compound  space group  case  functional  remark  result
zinc-blende SiSn  -  -  r2SCAN  -  orientationally averaged effective hole mass (harmonic average) 0.110 m0; G_VRH 42.29 GPa; VRH Young's modulus 103.9 GPa; elastic constant C11 104.7 GPa; elastic constant C12 43.22 GPa
TiTa2NbC4  R3m, rhombohedral  +2% biaxial (0001) strain at constant perpendicular cell length  PBEsol  -  mean nearest-neighbor separation 2.227 Å; minimum first-shell distance around Nb 2.237 Å; longest Nb–X distance (X = first-shell neighbor) 2.256 Å
AgP2BiSe6  -  2D slab, isotropic in-plane strain of -1.5%  PBE  -  calculated smallest valence-to-conduction band gap at the same k-point 1.575 eV
AsI3  R-3  at 1 GPa  PBEsol+D3  -  orientationally averaged effective hole mass (harmonic average) 0.918 m0
PbSiGe6  Amm2  -0.8% uniaxial strain along [010]  GFN1-xTB (tight binding)  doubtful: the k-mesh, or the interpolation on it, may be too coarse  N(E) within ~0.2 eV of E_F 0.064 states/eV per atom
tungsten triselenide  P4/ncc, tetragonal  ε_biax = -0.5% in the (001) plane  optB88-vdW  -  orientationally averaged effective hole mass (harmonic average) 3.913 m0; E_strain 0.614 meV per atom; mean in-plane stress σ_∥ (positive = tensile) -0.669 GPa
zirconia  P4_2/nmc, tetragonal  +3% axial strain along [110] at fixed cross-section  PBEsol  -  mean nearest-neighbor separation 2.088 Å; minimum first-shell distance around Zr 2.088 Å; longest Zr–X distance (X = first-shell neighbor) 2.088 Å
Mn6PtAl2  P-62m  at 5 GPa  PBEsol  doubtful  relative volume variation -1.983 %